compound  symmetry  system  theory  remark  result
NiCp adsorbed on Ni/Si-terminated NiSi(111)  -  -  rev-vdW-DF2  -  Bader charge on the adsorbate (net) -0.25 e; ΔΦ upon adsorption (1 adsorbate per 1.16 nm²) -0.55 eV; highest-frequency harmonic mode of the adsorbate 3154 1/cm
hydrogen-passivated Si(100)-2×1 surface with a single H on every dimer atom  -  surface Si atom (bonded to 2 Si, and to 2 F of the adsorbate; level with the adsorbate-free surface's top heavy atom) beside reacted SF6 (split into F4S (with no bond to the surface) and 2 × F (on Si)), coverage 0.85 per nm²  HSE06 ΔSCF on r²SCAN+rVV10 geometries  its lab check passed, but had no case like this; other products may be lower  Si 2p3/2 core-electron binding energy (CEBE) from the adsorbate-free substrate's vacuum level on a scale anchored to one measured line 106.30 eV; Si 2p3/2 relative binding energy (substrate line set to zero) 2.39 eV
bcc Mo Σ5 (310)[001] symmetrical tilt grain boundary with Ta impurity  -  most stable site, one solute atom per 0.78 nm²  r²SCAN  -  d_min(Ta-Mo) at the Ta solute 2.67 Å; q_Bader of the Ta solute 0.62 e; Ta solute Voronoi volume 17.8 Å^3
a-Al2O3/a-InGa3Zn2O8 stack  -  In atom (bonded to 5 O at 2.10 to 2.20 Å; 6.7 Å into the amorphous InGa3Zn2O8 from the interface) in a stack  HSE06 ΔSCF  atoms' shifts narrowly missed their lab check; one small model of the interface  In 3d chemical shift from the average binding energy in the bulk-like region of the amorphous InGa3Zn2O8 0.07 eV
clean cobalt (0001) surface  -  MoO2Cl2 adsorbed on a full inhibitor layer of aniline (bound by aniline → C6H6N* + ½ H2; 2.0 per nm²), less one molecule per cell,, 1.47 nm² cell  transition-state theory on r²SCAN+rVV10  not checked against measurements; with estimated vibrations  Arrhenius E_des for intact molecular desorption at 400 °C 2.82 eV; log10 of the pre-exponential factor for molecular desorption in s⁻¹ at 400 °C 17.2; log10[k_des,mol (s⁻¹)] at 250 °C -10.0; log10[k_des,mol (s⁻¹)] at 400 °C -3.9; log10[k_des,mol (s⁻¹)] at 550 °C -0.1
bare W(110)  -  reaction HfCpCl3 → C5H4Cl3Hf* + H* (by C-H scission; HfCpCl3 = trichloro(cyclopentadienyl)hafnium), 1.13 nm² cell  r²SCAN+rVV10  not checked against measurements  reaction energy from the separated reactants to the adsorbed products -4.07 eV
WSi2 (tungsten disilicide)  No. 139  vacancy-assisted Mo migration, on W's site, paired with a vacancy of W, rich limits set by the pure elements or spontaneous vacancies, ignoring other compounds  optB86b-vdW on r²SCAN geometries  the same calculation in r2SCAN missed its lab check; may not be converged with the cell's size; a structure wasn't relaxed in its final electronic state; an upper bound; diffusion in real samples may be far faster  activation energy of diffusion with equilibrium vacancies, W-rich 9.57 eV; activation energy of diffusion with equilibrium vacancies, Si-rich 8.65 eV
amorphous gallium zinc oxide (Ga:Zn = 1:1) with self-trapped holes forming a peroxide defect of charge +2  -  on atoms within a few Å of an O site at the top of the valence band, originally bonded to Zn at 1.89 Å, Zn at 1.90 Å, Zn at 1.91 Å  r²SCAN  a learned potential made the glass; not checked against measurements, and a related check on crystals missed; one site in one model; the holes would rather be in the valence band  transition level (2+/0) below Ec 2.14 eV; transition level (2+/0) above Ev -0.52 eV
product complex of the gas-phase protolysis Ni(CH2CHCH2)Cp + HI → Ni(CH2CHCH2)I + CpH  -  singlet  r²SCAN-D4//ωB97X-D3(BJ)  not checked against measurements  enthalpy relative to the separated reactants at 298 K -59.5 kJ mol⁻¹
gas-phase dissociative ionization e⁻ + SiPh(OMe)3 → Si(OMe)3⁺ + Ph + 2 e⁻  -  -  r²SCAN-D4//ωB97X-D3(BJ)  not checked against measurements  0 K thermochemical threshold energy 10.43 eV
β-Si3N4(0001) with 6.0 NH2 and 6.0 NH per nm²  -  band of the scissor of NH2 bonded to Si (7 modes per cell) at the reacting site before the step N-H* + MoCl5 → N-MoCl4* + HCl, 1.5 nm² cell  r²SCAN+rVV10  such values missed their lab check in r2SCAN+rVV10  harmonic wave number of the lowest-energy mode in the band 1522 1/cm; ν̃_harm of the band's highest-wavenumber component 1538 1/cm; band position in the harmonic approximation with the electric vector perpendicular to the surface 1538 1/cm; harmonic IR band position for light polarized parallel to the surface 1523 1/cm
clean a-InGaZnO4 slab  -  surface Zn atom (bonded to H and 3 O; 0.9 Å below the adsorbate-free surface's top heavy atom) beside intact adsorbed SiHCl3, coverage 0.86 per nm²  HSE06 ΔSCF on r²SCAN+rVV10 geometries  its lab check passed, but had no case like this; one small patch, and a learned potential made the glass; partly dissociated, with a bond stretched by over 18%; at best metastable, as a reacted form is lower  Zn 2p3/2 relative binding energy (substrate line set to zero) 1.31 eV
amorphous In-Ga-Zn oxide (In:Ga:Zn = 1:1:2)  -  O atom (bonded to 1 Ga and 2 Zn; 3.88 Å from the defect) at an O vacancy (charge +2; the missing O was bonded to 2 In and 2 Zn; nearest metals Zn at 2.0 Å, In at 2.4 Å, In at 2.4 Å, Zn at 3.0 Å and Ga at 3.4 Å)  HSE06 on r²SCAN geometries  such values missed their lab check; a learned potential made the glass; includes a lasting rearrangement of the glass  oxygen-17 quadrupolar coupling C_Q 4.91 MHz
Al-Ca compound Al2Ca  No. 227  V_Al-V_Ca divacancy  RPBE  not checked against measurements  pair binding energy (Al vacancy and Ca vacancy, positive if bound) 0.21 eV
intermediate in the aqueous cleavage of the Sn-N bond of Sn(OH)3-NHSn(OH)3 (a cluster model of the oxidised surface of a nitride of Sn) by H3PO4  -  3 further explicit waters, etchant at 1 mol/L, a path on which the metal first binds the new group; at this point: with the bond whole and a new group other than water on the metal  ωB97M-V/SMD//B3LYP-D4  -  bond order (Wiberg) of the Sn–N linkage to the departing fragment 0.43; net atomic charge of the tin centre from intrinsic atomic orbitals 1.93 e; leaving-nitrogen IAO charge -0.94 e
amorphous Al2O3 surface with an OH density of 7.2 nm⁻²  -  reaction [CHO2]* + MoCl5 → Cl* + [CHO2]MoCl4* at a full inhibitor layer of HCOOH (bound by HCOOH + OH* → CHO2* + H2O; 4.5 per nm²), 1.11 nm² cell, gas at 10 Pa  transition-state theory on HSE06-D3(BJ)//r²SCAN+rVV10  not checked against measurements; an unconfirmed saddle; one patch of a glass that a learned potential made; the slab has a lower form; with estimated vibrations  log10 k_fwd (k_fwd in s⁻¹, adsorbed reactant) at 400 °C 3.1
ordered Hf0.5Zr0.5O2  No. 7  N_i, an ordered alloy, in its lowest form at each charge  DD-r²SCAN  not checked against measurements  minimum eigenvalue of the elastic dipole tensor P(q = -1), electron chemical potential at the VBM (positive for a defect that expands the host) 3.7 eV; P2 (principal elastic dipole components ordered P1 ≤ P2 ≤ P3, positive = expansive), q = -1, EF = E_VBM 5.4 eV; largest principal value of the elastic dipole tensor in charge state -1 with the Fermi level at the VBM (positive for lattice expansion) 12.3 eV
Cu2O (copper(I) oxide)  No. 224  Ti_Cu, in the growth that favours it most, with chemical potentials relative to the elements of -6.86 eV for Ti and 0 eV for Cu  r²SCAN with HSE06 band edges  not checked against measurements  energy of formation for net charge +2 with the electron chemical potential at the VBM 3.73 eV; energy of formation for net charge +1 with the electron chemical potential at the VBM 4.56 eV; formation energy for EF in the middle of the band gap 5.58 eV
polar dissociation of an isolated NbBr4 molecule to NbBr3⁺ and Br⁻ by electron impact  -  -  r²SCAN-D4//ωB97X-D3(BJ)  not checked against measurements  0 K thermochemical threshold energy 7.93 eV
N-for-O substitution in amorphous In-Ga oxide with 1 In to every 1 Ga  -  at an O site originally bonded to Ga at 1.84 Å, Ga at 1.84 Å, In at 2.18 Å  r²SCAN  a learned potential made the glass; not checked against measurements, and a related check on crystals missed; one site in one model; includes a lasting rearrangement of the glass  transition level (+/-) above Ev 1.50 eV
amorphous mixed oxide of indium, gallium and zinc in the atomic proportions 2:3:1  -  In atom (neighbours O at 2.10, 2.11, 2.14, 2.16, 2.31 and 2.37 Å; nearest metal In at 2.99 Å; 4.02 Å from the defect) at an O vacancy holding one H (charge 0; as H on metal; the missing O was bonded to 2 In, 1 Ga and 1 Zn; nearest metals In at 1.9 Å, In at 2.0 Å, In at 2.6 Å, In at 2.8 Å and Ga at 3.4 Å)  r²SCAN  not checked against measurements; a learned potential made the glass; this method's Ga and In couplings were 30 to 70% too small in two measured radicals; the isotropic part lacks core polarization; this form is never the stable one in HSE06  A_iso(¹¹⁵In) 72.4 MHz; smallest-magnitude principal value of the ¹¹⁵In hyperfine tensor 71.6 MHz; ¹¹⁵In A-tensor principal value (middle by absolute value) 72.0 MHz; principal hyperfine parameter Aii of ¹¹⁵In (largest in magnitude) 73.6 MHz
lanthanum-doped Hf0.5Zr0.5O2 in the polar Pca2_1 phase, La on 6.25% of cation sites with compensating V_O on 1.56% of O sites  -  (111) film at +2% biaxial strain, one quasi-random Hf15Zr15La2O63 cell, uniform polarization reversal with the polar and spacer layers swapping roles  r²SCAN+rVV10  -  mean anion displacement between the two polarization states, relative to the cations 0.443 Å; effective charge of an anion over its travel -1.95 e
cubic zinc-blende GaN with 12.5% of the cations substituted by Mg and 12.5% by Ti  -  stress-free, one quasi-random Ga36Mg6Ti6N48 cell  r²SCAN+rVV10  not checked against measurements  cell parameter a 4.526 Å
OH-terminated α-cristobalite SiO2(101) with 4.9 single Si-OH groups per nm²  -  band of the Si-O stretch of OH bonded to Hf and Si (mixed with the motion of the slab's own bonds; one mode per cell) at the reacting site before the step Hf-O-H* + SiH3(NiPr2) → Hf-O-SiH3* + HNiPr2 (earlier: HfCl4 binds at O-H and loses Cl as HCl, then H2O replaces the grafted group's Cl with OH, releasing HCl (three times)), 1.6 nm² cell  r²SCAN+rVV10  not checked against measurements  IR band intensity per simulation cell (electric field along the surface normal) 41 km/mol